r²SCAN run on CoMnV₅N₇ (space group P3m1) finished: magnetic moment = 0.02 μ_B/atom
r²SCAN+rVV10 run on In2S3 (space group Ia-3) finished: magnetic moment = 0.00 μ_B/atom
r²SCAN run on HfGe2 (space group Pmmn) finished: magnetic moment = 0.00 μ_B/atom
r²SCAN run on TiAs2O7 (space group C2) finished: magnetic moment = 0.00 μ_B/atom